Relaxed structures from a DFT study of C on Hf's site near the interface of amorphous HfO2 on amorphous SiO2

They can include metastable forms and reference structures, such as a clean host or a free molecule. Learned potentials proposed many of the starting structures, and made any amorphous part.

A periodic cell (CHf79O300Si70, charge +1, net moment 1 μB), relaxed in HSE06:
450
Lattice="11 11 0 -11 11 0 0 0 24.3671" pbc="T T T"
O 5.202 10.52 0.015
Hf -2.898 7.389 0.127
Si -3.001 13.45 0.108
O 7.059 14.72 0.058
Hf -7.584 10.762 0.226
Si 8.005 13.405 0.188
O 0.773 8.867 0.324
Hf -3.229 18.311 0.289
O 1.259 3.272 0.538
O 1.616 14.153 0.451
Hf 4.12 7.442 0.863
Hf -6.576 7.572 0.916
O 7.028 12.299 0.947
O -3.929 12.354 0.909
O 1.045 19.681 0.889
O -1.692 13.938 1
O -1.686 2.816 1.085
Hf -0.373 4.621 1.129
O 4.157 12.189 1.146
Hf -0.836 15.931 1.125
O 6.059 7.849 1.198
O -4.676 8.065 1.199
Hf -0.095 10.348 1.27
O -9.243 11.322 1.316
O -1.904 8.774 1.363
O -2.161 19.677 1.397
O -2.252 5.883 1.509
Hf -3.662 10.116 1.454
Hf 7.236 10.177 1.499
Hf -0.094 21.577 1.551
O -2.568 16.886 1.719
O -7.344 9.342 1.809
O 1.816 11.138 1.79
O -1.893 11.206 1.88
O -6.91 11.919 1.854
O 8.976 11.151 1.973
Hf -8.605 13.193 2.038
Hf 2.315 13.22 2.035
O 3.128 8.814 2.133
O 0.538 16.902 2.129
O 0.628 5.852 2.3
O 3.338 6.396 2.427
O 3.411 17.723 2.426
O 4.178 14.338 2.566
O -6.799 14.356 2.559
Hf -5.279 12.938 2.723
Hf 5.652 12.956 2.746
O 5.537 10.826 2.816
O 0.35 12.428 2.79
O 0.075 1.26 2.912
O 0.242 9.037 2.904
O -5.084 10.822 2.917
O 7.321 14.038 2.949
Hf -1.694 12.894 3.016
O -3.541 13.987 3.029
O 0.039 20.21 3.046
Hf -1.805 1.917 3.124
O -1.174 15.18 3.131
Hf 1.517 18.707 3.064
O -1.218 4.111 3.225
Hf -3.105 5.005 3.197
Hf 1.704 7.562 3.209
O -3.384 9.157 3.261
O 7.391 9.27 3.327
O 1.46 3.412 3.366
Hf -1.605 8.252 3.367
Hf 3.433 10.28 3.433
O 1.597 14.525 3.37
Hf -1.811 19.356 3.428
Hf -7.261 10.477 3.463
Hf -3.133 15.912 3.527
O -5.037 5.522 3.596
Hf 4.029 5.056 3.749
Hf 3.985 16.136 3.678
O -5.015 16.496 3.767
O -8.433 12.054 3.872
O 2.819 12.165 3.88
Hf 0.41 16.014 4.249
Hf 0.373 4.962 4.33
O -2.673 6.671 4.323
O -8.305 8.81 4.309
O -2.747 11.604 4.269
O 8.097 11.637 4.324
O -0.143 18.109 4.263
O -0.101 7.063 4.404
O 2.168 17.014 4.525
O -2.71 17.771 4.452
O 2.186 5.936 4.633
O 2.548 8.761 4.636
O -5.626 12.694 4.643
O 5.549 12.605 4.722
Hf -4.299 10.07 4.804
Hf 6.465 10.28 4.842
Hf 1.242 13.002 4.946
Hf 1.123 1.943 4.973
O -0.915 13.338 5.048
O -1.018 2.302 5.136
O 4.48 10.172 5.133
O -6.305 10.15 5.157
O -1.668 9.088 5.261
O 3.883 14.867 5.298
O -1.712 20.139 5.305
O 3.859 3.864 5.374
O -3.364 4.426 5.425
O -4.864 8.163 5.396
O 6.072 8.266 5.491
O 4.464 17.279 5.525
O 4.451 6.319 5.612
O 0.35 11.188 5.583
O -3.291 15.475 5.559
Hf -4.448 6.224 5.689
O -10.728 11.16 5.682
O 1.259 3.836 5.806
O 1.263 14.884 5.772
Hf -4.484 17.343 5.827
O -0.792 16.324 5.931
O -0.83 5.274 6.022
Hf -1.756 11.347 5.989
Hf 9.167 11.298 6.031
Hf -6.908 8.369 6.081
Hf -1.155 7.29 6.189
Hf 4.058 8.39 6.18
Hf -1.183 18.311 6.156
Hf 4.479 13.186 6.321
Hf -6.553 13.181 6.352
Hf -1.924 3.595 6.561
Hf 2.726 5.148 6.613
O -3.655 10.667 6.618
O -8.576 12.621 6.606
O 2.442 12.65 6.597
Hf -1.749 14.595 6.616
Hf 2.74 16.138 6.569
O 7.246 10.665 6.652
O -2.942 6.799 7.044
O 0.456 8.042 7.129
Hf 0.843 10.077 7.137
O -2.573 12.839 7.072
O 8.375 12.806 7.129
O -2.907 17.873 7.118
O 0.447 19.037 7.085
Hf 0.808 21.076 7.23
O -8.233 9.703 7.293
O 2.766 9.697 7.407
O 3.112 18.015 7.378
O 3.157 7.001 7.507
O -6.083 11.52 7.494
O 4.871 11.554 7.534
O -5.078 13.851 7.594
O 5.915 13.877 7.587
O -1.152 10.332 7.689
O 9.783 10.337 7.745
O -5.934 8.703 7.827
O 5.061 8.749 7.922
O 3.419 14.685 7.92
O 0.01 3.038 8.012
O 3.422 3.674 7.953
O 1.232 5.519 8.03
O -5.166 5.765 8.039
O 0.017 14.073 7.975
O 1.247 16.498 8.009
O -5.124 16.795 8.035
Hf -4.2 11.96 8.181
Hf 6.765 11.98 8.226
Hf 1.829 2.233 8.499
O -2.196 4.246 8.458
Hf 1.84 13.232 8.502
O -2.147 15.28 8.46
O 0.901 11.453 8.615
O -10.111 11.449 8.69
Hf 1.657 7.431 8.809
Hf 1.664 18.408 8.753
Hf -3.202 6.027 8.925
Hf -6.964 10.323 8.903
Hf 4.028 10.329 8.981
Hf -3.184 17.042 8.972
Hf -0.18 4.618 9.235
Hf -5.872 14.981 9.239
Hf 5.114 15.004 9.228
O -1.219 6.476 9.296
Hf -6.088 7.358 9.309
Hf -0.155 15.642 9.27
O -1.19 17.482 9.302
Hf 4.898 7.361 9.354
O -4.891 10.415 9.536
O -7.653 12.246 9.473
O 3.322 12.269 9.514
O 0.425 19.931 9.543
O -7.806 8.47 9.609
O 0.412 8.943 9.602
O 6.102 10.45 9.588
O -2.557 12.105 9.585
O 8.424 12.129 9.635
O 3.183 8.471 9.699
Hf -0.873 10.769 9.682
Hf 10.082 10.819 9.717
O -4.068 7.582 9.79
O 6.932 7.587 9.827
O 3.855 5.749 9.941
O 3.819 16.77 9.899
O -5.019 13.18 10.039
O 5.963 13.203 10.04
O -4.123 4.622 10.165
O -4.099 15.595 10.155
O 1.391 3.534 10.268
O 1.401 14.527 10.268
O 1.093 6.278 10.506
O 1.095 17.266 10.476
O -1.941 9.259 10.624
O 9.073 9.276 10.642
Hf -3.013 13.868 10.564
Hf 7.969 13.906 10.585
O -1.163 3.687 10.882
Hf -0.591 7.67 10.925
O -1.148 14.669 10.881
Hf -0.575 18.691 10.895
Hf -3.945 9.339 10.972
Hf 7.064 9.355 10.995
O -7.001 14.603 10.989
O 3.995 14.634 11.003
O -0.174 0.907 11.129
O -0.148 11.914 11.066
O -7.095 10.559 11.233
O -5.877 8.317 11.27
O 5.134 8.341 11.291
O 3.897 10.579 11.273
Hf 2.613 5.045 11.447
Hf -6.794 12.636 11.377
Hf 4.201 12.666 11.4
Hf 2.609 16.069 11.434
Hf 0.279 2.613 11.889
Hf 0.293 13.595 11.895
O -2.008 17.645 11.897
O -2 6.648 11.962
O -3.667 10.877 12.132
Si -6.814 9.29 12.19
Si 4.193 9.301 12.217
O 7.35 10.889 12.163
O -8.62 12.886 12.324
O 2.38 12.88 12.358
O -3.128 13.404 12.423
O 7.849 13.429 12.444
O 0.365 7.956 12.592
O 0.38 18.891 12.571
O -5.555 12.549 12.89
O 5.439 12.556 12.905
O 1.025 4.351 12.958
O 3.507 5.862 13.011
O -3.735 8.208 12.99
O 7.288 8.221 12.971
O -8.067 8.693 13.012
Si -3.993 12.166 13.035
O 1.002 15.356 12.967
O 3.494 16.906 12.981
O 2.963 8.679 13.052
Si 7.002 12.18 13.056
Si -2.588 18.058 13.32
Si -2.581 7.09 13.377
O -5.784 9.734 13.393
O 5.235 9.743 13.411
O 0.335 1.913 13.766
Si -9.138 12.437 13.829
O 0.33 12.894 13.771
Si 1.853 12.402 13.855
O 1.963 10.829 13.993
O -9.001 10.867 13.973
Si 0.077 7.643 14.139
Si -4.837 8.673 14.149
Si 6.187 8.666 14.139
Si 0.073 18.628 14.121
O -3.254 5.917 14.247
O -3.28 16.872 14.16
O -1.357 4.172 14.271
O -1.521 7.861 14.335
O -1.529 18.804 14.296
Si 0.24 4.578 14.41
Si 4.364 6.024 14.365
O -5.658 7.324 14.422
O 5.389 7.298 14.36
Si 2.339 9.343 14.409
Si -8.691 9.363 14.366
O -1.34 15.214 14.396
Si 0.263 15.597 14.439
Si 4.309 17.058 14.362
O 0.42 6.159 14.625
O -3.529 11.89 14.556
O 7.44 11.907 14.587
O -5.9 15.596 14.615
O 5.076 15.646 14.598
O 0.459 17.174 14.668
O 2.815 13.096 14.924
O -8.195 13.173 14.888
O 0.961 19.691 14.929
O 1.02 8.631 14.984
Si -2.567 4.783 15.187
Si -2.604 15.837 15.216
O -3.95 9.383 15.298
O 7.059 9.372 15.3
O -7.628 9.311 15.574
O 3.426 9.347 15.604
Si -3.303 10.842 15.741
O 3.407 17.29 15.706
O -3.78 3.87 15.788
O 0.722 3.895 15.789
O 3.567 6.316 15.761
Si 7.616 10.853 15.775
O -3.754 14.83 15.784
O 0.783 14.899 15.796
Si -5.377 14.887 15.983
Si 5.6 14.961 15.975
O -1.754 10.888 16.247
O -6.061 13.44 16.28
O 4.98 13.491 16.258
O 9.135 10.925 16.354
Si -7.619 13.006 16.386
Si 3.452 12.996 16.402
O -1.786 5.398 16.46
O -2 16.656 16.479
O 0.357 12.439 16.806
O 0.257 1.474 16.868
O -7.963 11.525 16.904
O -4.132 11.286 17.045
O 6.689 11.263 17.027
O 3.237 11.526 16.999
Si 0.878 2.979 17.104
Si 3.378 9.938 17.107
Si -7.672 9.958 17.051
Si 0.95 13.948 17.084
Si 4.35 6.23 17.188
O -5.901 15.787 17.237
O 4.992 15.855 17.205
Si 4.087 17.21 17.181
O 2.478 2.933 17.364
O 5.584 7.266 17.371
Si -0.924 11.643 17.428
O 2.543 13.924 17.368
O -5.86 7.403 17.458
Si 9.974 11.705 17.506
O -6.248 9.897 17.713
O 4.746 9.699 17.881
Si -2.164 5.748 17.984
O -3.598 6.422 17.961
O -8.665 9.096 17.998
O 2.307 9.112 17.985
Si -2.037 16.76 18.083
Si -4.814 10.362 18.155
Si 6.145 10.363 18.231
O -1.783 12.787 18.217
O 3.295 6.595 18.341
O 9.124 12.869 18.273
O 2.965 17.479 18.326
O 0.143 3.534 18.446
O -3.984 8.993 18.414
O 0.214 14.474 18.429
Si -4.62 7.508 18.485
O 7.088 9.087 18.548
O -1.11 6.774 18.595
O -0.512 10.595 18.593
O -0.702 17.479 18.65
O -3.245 17.608 18.643
Si 6.509 7.576 18.661
O 10.38 10.652 18.681
O -2.249 15.295 18.701
O -2.291 4.403 18.86
Si 2.569 7.883 19.022
Si -1.249 14.09 19.018
Si -1.306 3.16 19.085
Si 2.58 18.892 19.064
O 1.19 7.336 19.545
O -5.001 11.212 19.494
O 5.995 11.277 19.534
Si -0.349 7.263 19.919
O 1.248 18.638 19.919
O -5.026 7.158 20.016
Si -0.301 18.255 19.998
O 5.774 7.305 20.073
O -7.299 8.396 20.132
Si -1.002 10.301 20.118
Si 9.892 10.222 20.164
O 3.444 8.423 20.283
O -2.557 10.697 20.301
O -1.143 19.608 20.269
O -0.862 8.724 20.386
O 8.425 10.784 20.505
Si -3.903 11.504 20.614
O -1.232 13.912 20.641
O -1.272 2.873 20.695
Si 7.028 11.556 20.719
O -3.679 13.088 20.676
O 7.246 13.137 20.814
Si -6.188 7.634 21.031
O -0.553 6.184 21.111
Si 4.589 7.648 21.115
O -0.192 11.21 21.175
O -0.565 17.26 21.28
O -0.092 21.816 21.28
Si -2.586 2.872 21.647
Si -2.572 13.855 21.551
O 3.924 6.303 21.715
O 4.049 17.383 21.69
O -3.127 15.332 21.869
O -3.09 4.351 22.026
O -4.526 11.053 22.019
O 6.365 11.057 22.096
O -5.507 8.602 22.154
O 5.269 8.639 22.235
O 1.078 7.522 22.548
O 1.152 13.056 22.463
O -5.747 15.229 22.483
O 1.693 10.228 22.593
Si 0.625 11.474 22.55
O 2.69 15.27 22.589
O 5.292 15.27 22.586
O 1.039 1.748 22.667
O 2.628 4.03 22.678
Si -0.275 6.626 22.652
Si -10.56 11.229 22.736
Si 3.898 5.082 22.791
Si 3.998 16.214 22.808
Si -0.134 17.191 22.815
Si -4.77 9.797 22.96
Si 5.985 9.831 23.016
O -2.43 13.085 22.989
Si -4.275 15.667 22.963
O 1.023 18.327 22.986
Si -4.242 4.666 23.124
O -1.526 7.482 23.15
O -9.298 10.139 23.084
O 8.571 13.054 23.062
Si 1.48 14.434 23.236
O 3.864 11.972 23.316
O 0.254 15.643 23.339
O -4.154 17.223 23.303
Si 1.687 8.787 23.375
Si 2.016 2.766 23.492
O -4.171 6.193 23.55
O -0.186 5.379 23.713
O 3.187 8.405 23.803
O -3.427 9.381 23.765
Si 1.662 19.58 23.773
O -7.724 8.554 23.869
O 7.289 9.311 23.854
O -0.194 11.372 23.929
O 10.469 10.935 23.963
O -1.286 17.402 23.954
O -7.825 12.817 24.116
O -5.655 10.345 24.213
O 3.985 5.707 24.264
C 4.355 11.613 24.337
O -3.917 14.789 24.303
O 4.04 16.901 24.261

A periodic cell (CHf79O300Si70), relaxed in HSE06:
450
Lattice="11 11 0 -11 11 0 0 0 24.3671" pbc="T T T"
O 5.252 10.565 -0.001
O 7.063 14.665 0.042
Hf -2.941 7.334 0.137
Si -2.96 13.405 0.111
Hf -7.585 10.763 0.216
Si 8.048 13.382 0.175
Hf -3.233 18.289 0.289
O 0.803 8.982 0.396
O 1.282 3.28 0.53
O 1.647 14.14 0.455
Hf 4.121 7.402 0.856
Hf -6.599 7.564 0.914
O 7.102 12.27 0.949
O 1.034 19.704 0.868
O -3.813 12.281 0.958
O 4.343 12.409 1.004
O -1.67 13.93 0.999
O -1.645 2.787 1.071
Hf -0.38 4.619 1.124
Hf -0.823 15.926 1.128
O 6.054 7.841 1.186
O -4.714 8.041 1.212
O -9.24 11.357 1.309
O -2.273 5.754 1.434
O -2.014 8.597 1.435
Hf 0.242 10.579 1.421
O -2.179 19.648 1.409
Hf -3.564 10.069 1.503
Hf 7.238 10.165 1.486
Hf -0.071 21.582 1.55
O -2.58 16.849 1.695
O -7.374 9.34 1.8
O 2.182 11.164 1.778
O -6.891 11.918 1.841
O -1.745 11.097 1.944
O 9.003 11.11 1.996
Hf -8.567 13.216 2.025
Hf 2.383 13.201 2.045
O 0.541 16.919 2.128
O 3.171 8.718 2.171
O 0.605 5.862 2.304
O 3.32 6.315 2.395
O 3.401 17.718 2.434
O -6.763 14.34 2.57
O 4.214 14.35 2.596
Hf -5.249 12.909 2.735
Hf 5.684 12.964 2.701
O 5.498 10.841 2.764
O 0.315 12.481 2.841
O 0.08 1.247 2.946
O 0.298 9.082 2.92
O -5.088 10.797 2.914
O 7.346 14.046 2.926
Hf -1.676 12.868 3.007
O -3.548 14.003 3.015
O 0.051 20.211 3.042
Hf -1.796 1.907 3.118
O -1.167 15.194 3.131
Hf 1.518 18.706 3.075
O -1.209 4.102 3.23
Hf -3.091 5.006 3.179
Hf 1.728 7.547 3.209
O -3.363 9.182 3.338
O 7.373 9.296 3.33
O 1.472 3.417 3.351
Hf -1.551 8.316 3.393
Hf 3.403 10.299 3.357
O 1.627 14.553 3.363
Hf -1.816 19.39 3.437
Hf -7.26 10.475 3.451
Hf -3.126 15.907 3.52
O -5.028 5.527 3.595
Hf 4.046 5.049 3.749
Hf 3.983 16.134 3.686
O -5.006 16.523 3.757
O -8.413 12.066 3.862
O 2.855 12.218 3.951
Hf 0.418 16.016 4.242
Hf 0.374 4.966 4.323
O -2.654 6.69 4.29
O -8.303 8.81 4.314
O -2.774 11.62 4.276
O 8.095 11.649 4.316
O -0.147 18.118 4.265
O -0.09 7.076 4.411
O -2.713 17.792 4.438
O 2.166 17.029 4.539
O 2.194 5.931 4.63
O 2.533 8.762 4.64
O 5.581 12.588 4.697
O -5.597 12.671 4.657
Hf -4.327 10.111 4.825
Hf 6.429 10.325 4.826
Hf 1.225 13.016 4.914
Hf 1.123 1.94 4.953
O -1.022 2.302 5.138
O 4.452 10.201 5.11
O -0.951 13.351 5.069
O -6.335 10.164 5.168
O -1.623 9.113 5.314
O 3.887 14.876 5.316
O -1.703 20.154 5.315
O -3.36 4.437 5.418
O -4.873 8.189 5.403
O -7.128 14.86 5.38
O 6.057 8.294 5.478
O 4.471 17.291 5.52
Hf -4.442 6.246 5.643
O 4.452 6.328 5.6
O 0.333 11.208 5.571
O -3.299 15.489 5.555
O -10.729 11.166 5.683
O 1.264 3.832 5.794
O 1.257 14.89 5.77
Hf -4.486 17.377 5.795
O -0.796 16.328 5.927
O -0.824 5.275 6.018
Hf 9.157 11.305 6.027
Hf -1.765 11.37 5.995
Hf -6.913 8.372 6.081
Hf -1.151 7.293 6.193
Hf 4.043 8.417 6.152
Hf -1.182 18.312 6.15
Hf 4.452 13.145 6.26
Hf -6.551 13.175 6.352
Hf -1.929 3.602 6.546
Hf 2.73 5.152 6.606
O -3.657 10.678 6.638
O 7.233 10.678 6.636
O -8.574 12.619 6.602
O 2.42 12.655 6.602
Hf -1.764 14.606 6.607
Hf 2.732 16.139 6.574
O -2.948 6.796 7.029
O 0.452 8.051 7.142
Hf 0.835 10.089 7.111
O 8.361 12.817 7.124
O -2.588 12.854 7.092
O -2.913 17.879 7.107
O 0.443 19.044 7.086
Hf 0.799 21.082 7.229
O -8.243 9.701 7.308
O 2.753 9.699 7.402
O 3.114 18.017 7.383
O 3.158 7.008 7.498
O -6.085 11.523 7.505
O 4.857 11.547 7.52
O -5.087 13.855 7.601
O 5.874 13.867 7.555
O 9.777 10.35 7.745
O -1.149 10.364 7.698
O -5.939 8.71 7.835
O 5.052 8.76 7.912
O 3.388 14.703 7.938
O 0.015 3.041 8.014
O 3.417 3.677 7.955
O 1.233 5.525 8.021
O 0.015 14.078 7.987
O 1.232 16.515 8.008
O -5.136 16.799 8.039
O -5.18 5.767 8.052
Hf -4.2 11.968 8.196
Hf 6.746 11.992 8.21
Hf 1.831 2.236 8.489
O -2.196 4.247 8.452
Hf 1.836 13.234 8.492
O -2.149 15.286 8.465
O 0.915 11.44 8.615
O -10.116 11.455 8.692
Hf 1.658 7.44 8.8
Hf 1.664 18.419 8.752
Hf -3.213 6.024 8.91
Hf -6.97 10.325 8.909
Hf 4.014 10.334 8.97
Hf -3.192 17.044 8.958
Hf -0.179 4.624 9.227
Hf -5.875 14.99 9.238
Hf 5.104 15.001 9.2
O -1.228 6.479 9.291
Hf -6.089 7.361 9.31
Hf 4.895 7.368 9.333
Hf -0.159 15.651 9.269
O -1.201 17.49 9.305
O -4.894 10.417 9.547
O -7.657 12.249 9.481
O 3.325 12.279 9.511
O 0.421 19.938 9.543
O -7.806 8.475 9.621
O 0.409 8.943 9.616
O 6.093 10.46 9.581
O -2.558 12.11 9.601
O 8.419 12.132 9.625
O 3.18 8.476 9.697
Hf -0.858 10.768 9.685
Hf 10.074 10.827 9.714
O -4.066 7.582 9.79
O 6.929 7.593 9.818
O 3.848 5.757 9.938
O 3.806 16.782 9.9
O -5.022 13.185 10.047
O 5.965 13.208 10.019
O -4.126 4.62 10.153
O -4.102 15.6 10.155
O 1.394 3.541 10.268
O 1.399 14.544 10.277
O 1.087 6.279 10.498
O 1.09 17.279 10.477
O -1.94 9.261 10.626
O 9.067 9.279 10.635
Hf -3.01 13.876 10.566
Hf 7.972 13.913 10.567
O -1.16 3.693 10.876
Hf -0.594 7.666 10.919
O -1.151 14.68 10.889
Hf -0.578 18.697 10.892
Hf -3.941 9.34 10.97
Hf 7.056 9.362 10.977
O -7 14.61 10.993
O 4 14.641 10.993
O -0.182 0.912 11.132
O -0.135 11.927 11.061
O -7.092 10.565 11.245
O -5.873 8.321 11.28
O 5.133 8.346 11.283
O 3.89 10.586 11.27
Hf 2.613 5.052 11.438
Hf -6.784 12.642 11.376
Hf 4.203 12.674 11.387
Hf 2.611 16.075 11.423
Hf 0.282 2.618 11.88
Hf 0.295 13.608 11.892
O -2 17.646 11.907
O -1.999 6.646 11.97
O -3.666 10.871 12.142
Si -6.809 9.294 12.198
Si 4.191 9.306 12.207
O 7.351 10.888 12.158
O -8.616 12.889 12.323
O 2.387 12.893 12.356
O -3.123 13.403 12.426
O 7.852 13.432 12.427
O 0.366 7.956 12.587
O 0.376 18.91 12.572
O -5.547 12.55 12.899
O 5.444 12.561 12.893
O 1.024 4.357 12.953
O 3.505 5.866 13.011
O -3.732 8.212 12.997
O 7.287 8.222 12.964
O -8.062 8.696 13.02
O 2.962 8.682 13.045
Si -3.985 12.165 13.04
Si 7.006 12.185 13.041
O 1 15.364 12.971
O 3.498 16.905 12.982
Si -2.587 18.067 13.323
Si -2.578 7.096 13.382
O -5.784 9.738 13.408
O 5.231 9.747 13.404
O 0.338 1.921 13.762
Si -9.137 12.441 13.825
Si 1.859 12.412 13.848
O 0.336 12.9 13.769
O 1.971 10.838 13.984
O -9.002 10.871 13.978
Si 0.08 7.649 14.133
Si 6.186 8.672 14.129
Si 0.069 18.64 14.12
Si -4.833 8.677 14.155
O -3.277 16.883 14.169
O -1.354 4.178 14.271
O -3.249 5.926 14.26
O -1.516 7.869 14.337
O -1.532 18.819 14.3
Si 0.244 4.585 14.403
Si 4.364 6.029 14.362
O -5.654 7.327 14.426
O 5.389 7.304 14.357
Si -8.691 9.367 14.372
Si 2.341 9.35 14.4
O -1.339 15.217 14.402
Si 0.263 15.606 14.439
Si 4.314 17.059 14.36
O 0.423 6.165 14.623
O -3.507 11.888 14.561
O 7.448 11.916 14.575
O -5.897 15.602 14.614
O 5.086 15.65 14.6
O 0.451 17.185 14.667
O 2.82 13.102 14.922
O -8.193 13.173 14.887
O 0.962 19.696 14.934
O 1.022 8.64 14.977
Si -2.558 4.79 15.192
Si -2.602 15.843 15.22
O -3.945 9.385 15.307
O 7.06 9.38 15.289
O -7.631 9.315 15.584
O 3.426 9.353 15.597
O 3.413 17.288 15.707
O -3.769 3.875 15.795
O 0.731 3.903 15.781
O 3.573 6.322 15.762
Si -3.295 10.843 15.752
Si 7.62 10.86 15.76
O -3.753 14.835 15.786
O 0.788 14.91 15.796
Si -5.376 14.89 15.981
Si 5.61 14.966 15.976
O -1.751 10.877 16.283
O 9.139 10.93 16.345
O -6.059 13.443 16.278
O 4.986 13.497 16.259
Si -7.618 13.008 16.384
Si 3.458 13.002 16.399
O -1.767 5.403 16.461
O -1.995 16.657 16.486
O 0.36 12.448 16.804
O 0.261 1.482 16.857
O -7.962 11.529 16.911
O -4.138 11.297 17.044
O 6.693 11.269 17.013
O 3.244 11.531 16.997
Si 0.881 2.987 17.095
Si 3.383 9.943 17.099
Si -7.671 9.962 17.061
Si 0.955 13.956 17.081
Si 4.357 6.233 17.187
O -5.9 15.787 17.237
O 5.006 15.861 17.207
Si 4.099 17.215 17.179
O 2.481 2.938 17.361
O 5.597 7.262 17.372
O -5.849 7.41 17.449
Si -0.91 11.649 17.448
O 2.548 13.929 17.365
Si 9.981 11.709 17.496
O -6.247 9.905 17.725
O -3.576 6.445 17.943
O 4.755 9.698 17.863
Si -2.149 5.759 17.984
O -8.658 9.098 18.014
O 2.315 9.118 17.983
Si -2.026 16.764 18.09
Si -4.812 10.373 18.161
Si 6.151 10.366 18.215
O -1.779 12.798 18.218
O -1.87 1.873 18.264
O 3.304 6.602 18.339
O 2.98 17.482 18.327
O 0.143 3.544 18.434
O -3.98 9.004 18.41
O 0.22 14.484 18.426
Si -4.608 7.517 18.476
O 7.096 9.092 18.534
O -1.09 6.773 18.608
O -0.46 10.637 18.632
O -3.229 17.62 18.65
Si 6.52 7.581 18.662
O 10.397 10.655 18.666
O -2.241 15.303 18.714
O -0.687 17.48 18.651
O -2.292 4.409 18.851
Si 2.583 7.892 19.023
Si -1.239 14.097 19.022
Si -1.305 3.167 19.074
Si 2.596 18.89 19.075
O -4.994 11.22 19.503
O 5.999 11.281 19.516
O 1.208 7.345 19.555
Si -0.33 7.271 19.931
O 1.266 18.627 19.929
O -5.009 7.153 20.003
Si -0.286 18.25 20.004
O 5.788 7.318 20.075
O -7.28 8.389 20.14
Si 9.907 10.224 20.15
Si -0.979 10.317 20.147
O 3.462 8.431 20.278
O -2.542 10.696 20.263
O -1.12 19.61 20.262
O -0.842 8.735 20.387
O 8.434 10.78 20.467
Si -3.88 11.498 20.613
O -1.21 13.912 20.642
O -1.267 2.885 20.683
Si 7.039 11.548 20.699
O -3.653 13.081 20.684
O 7.258 13.128 20.804
Si -6.161 7.626 21.034
O -0.525 6.195 21.123
Si 4.598 7.649 21.117
O -0.227 11.212 21.257
O -0.56 17.253 21.281
O -0.094 21.829 21.273
Si -2.579 2.87 21.637
Si -2.541 13.835 21.563
O 3.933 6.296 21.697
O 4.084 17.369 21.687
O -3.102 15.306 21.899
O -3.108 4.339 22.021
O -4.468 11.032 22.023
O -5.472 8.591 22.149
O 6.391 11.031 22.072
O 5.269 8.63 22.249
O 1.176 13.082 22.432
O -5.743 15.203 22.447
O 2.631 4.02 22.644
O 1.035 7.572 22.618
O 1.7 10.241 22.601
Si 0.655 11.505 22.595
O 5.268 15.222 22.597
O 2.675 15.291 22.572
O 1.041 1.752 22.662
Si -0.289 6.639 22.674
Si -10.562 11.236 22.732
Si 3.906 5.063 22.763
Si 3.997 16.204 22.81
Si -0.131 17.187 22.82
Si -4.754 9.79 22.972
Si 5.997 9.826 23.015
O 8.607 13.045 23.042
O -2.384 13.05 22.991
Si -4.278 15.611 22.974
O 1.022 18.33 22.977
Si -4.265 4.625 23.127
O -1.582 7.443 23.143
O -9.299 10.145 23.066
O 3.882 11.941 23.249
Si 1.495 14.436 23.249
O -4.16 17.161 23.339
Si 1.68 8.828 23.434
O 0.259 15.644 23.358
Si 2.024 2.768 23.483
O -4.236 6.148 23.56
O -0.17 5.379 23.712
O 3.181 8.391 23.823
O 7.302 9.29 23.842
O -3.434 9.36 23.805
Si 1.658 19.588 23.757
O -7.73 8.551 23.852
O 10.471 10.94 23.961
O -0.068 11.486 24.028
O -1.284 17.403 23.953
O -7.81 12.823 24.101
O 3.997 5.671 24.239
O -5.687 10.365 24.163
C 4.432 11.693 24.274
O -3.95 14.688 24.292
O 4.016 16.891 24.261
